First-principles data

Task: estimate the DFT (r2SCAN) result for a neutral Hf vacancy (next to 2 S and 4 Se) in a sheet of HfSSe (36-atom cell).
Answer: valence band maximum below the vacuum level 6.30 eV

Task: estimate the DFT (PBEsol) result for a (001) slab of Al (8.0 Å thin film).
Answer: work function Φ 4.33 eV
In experiments on it, the work function is 4.41 eV (fcc, (001) face).

Q: What does AM05 give for a neutral missing magnesium atom (next to 4 Te) in Mg4STe3 [Pmm2] (supercell size: 32 atoms) (remark: doubtful: the moment doesn't fit the electron count, so bands are partly filled on this k-mesh)?
A: The net spin magnetization integrated over the cell is 1.778 Bohr magnetons and the largest local magnetic moment (spin contribution) is 0.192 Bohr magnetons.

Task: estimate the HSEsol result for a tantalum-on-niobium substitution (next to 6 Mo, 6 Nb and 2 W) in Nb5W2Mo5 [C2/m] (1 in every 15 substituted).
Answer: density of states N(E) averaged over approximately E_F ± 0.4 eV 0.483 states/eV per atom

Q: What does hybrid DFT (HSE06) give for a phosphorus-on-oxygen substitution in CdPbO3 [R-3] (1 in every 18 substituted)?
A: The theoretical ε(lowest unoccupied) − ε(highest occupied) is 0.163 eV, the net spin magnetization integrated over the cell is 1 Bohr magnetons and the largest local magnetic moment (spin contribution) is 0.579 Bohr magnetons.

Q: What does MS2 give for Al4TeS3 [Pm-3m] (remark: doubtful: it includes the strain energy of another functional's geometry)?
A: The ΔE_mix vs. Fm-3m AlTe and Fm-3m AlS is 69.72 meV per atom.

Task: estimate the DFT (r2SCAN) result for a cadmium-on-zinc substitution in Mg3Zn2 [C2/m] (1 in every 12 substituted).
Answer: density of states N(E) averaged over approximately E_F ± 0.4 eV 0.280 states/eV per atom

Q: What does DD-r²SCANH give for a neutral rubidium-on-lanthanum antisite defect in Rb2LaBiSe4 [P2/m] (supercell size: 32 atoms) (remark: doubtful)?
A: The net spin magnetization integrated over the cell is 2 Bohr magnetons.

Task: estimate the HISS result for V3O7 [Pmmn].
Answer: theoretical ε(lowest unoccupied) − ε(highest occupied) 3.049 eV and largest local magnetic moment (spin contribution) 0.775 Bohr magnetons

Task: estimate the MACE-MPA-0 (machine-learned potential) result for a neutral yttrium-on-silver antisite defect in Sr2YAgSe4 [P2/m] (vs. pure elements, 32 atoms/cell).
Answer: E_f -3.10 eV

Q: What does MACE-MPA-0 (machine-learned potential) give for Ti4CO5 [C2/m]?
A: The frequency of the lowest Γ-point optical mode (negative values denote imaginary frequencies) is 129.3 1/cm.

Task: estimate the PBEsol+DMFT result for FeCo6Pd2 [C2/m].
Answer: theoretical band gap 0.00 eV

Task: estimate the HSE06+D3(BJ) result for a sheet of Ta2Te2Se [C2/m] (1 layer).
Answer: work function Φ 4.99 eV

Task: estimate the hybrid DFT (HSE06) result for a (010) slab of Na3HoCl6 [P2_1/c] (3.6 Å thin film).
Answer: theoretical band gap 3.89 eV

Q: What does r²SCAN+SOC give for a (001) slab of GdVO3 [Pnma] (7.9 Å thin film) (remark: not the ground state)?
A: The magnetic moment is 1.79 μB/atom.

Task: estimate the HISS result for La2O [P4/mmm].
Answer: density of states N(E) averaged over approximately E_F ± 0.2 eV 0.785 states/eV per atom and ⟨v_F⟩ 4.678 10⁵ m/s

Q: What does HSE12 give for a (010) slab of Cu2ZnSiO4 [C2/m] (4.2 Å thin film)?
A: The valence band maximum below the vacuum level is 5.79 eV.

Q: What does DFT (r2SCAN) give for a nitrogen-on-oxygen substitution (site 4 of 4) in BaPbHf2O6 [Pmm2] (doped with 8.33% nitrogen)?
A: The net spin magnetization integrated over the cell is 1.001 Bohr magnetons and the largest local magnetic moment (spin contribution) is 0.519 Bohr magnetons.

Q: What does hybrid DFT (HSE06) give for Co substituting for Tl in Na2YTlBr6 [R3] (1 in 4)?
A: The lattice constant a is 7.427 Å, the c lattice constant is 21.18 Å and the relative change in mean atomic volume is -1.886 %.

Q: What does DFT (PBEsol) give for Nb2VAu [P4/mmm]?
A: The bulk modulus is 193 GPa.

Q: What does DFT (r2SCAN) give for a (11-20) slab of Ag4CuIn3 [P3m1] (4.6 Å thin film)?
A: The average nearest-neighbor distance is 2.709 Å, the geometric slab thickness excluding atomic radii is 3.737 Å and the smallest interatomic separation is 2.337 Å.

Q: What does DFT (r2SCAN) give for a hafnium-on-titanium substitution (site 2 of 2) in Ba2LaTi3O9 [P2/m] (1 in every 6 substituted)?
A: The lattice constant a is 5.672 Å, the b-axis lattice constant is 3.999 Å, the c lattice constant is 8.958 Å, the ⟨d_NN⟩ (dopant site, 6-fold coordination) is 2.061 Å and the relative change in mean atomic volume is 2.439 %.

Q: What does hybrid DFT (HSE06) give for a neutral Li vacancy in Fr2LiInCl6 [Fm-3m] (40-atom cell, from the pure elements) (remark: doubtful: it includes the strain energy of another functional's geometry)?
A: The E_f is 5.17 eV.

Task: estimate the DFT (PBEsol) result for the (10-10) surface of YO [R-3m] (10.3 Å film).
Answer: work function Φ 3.02 eV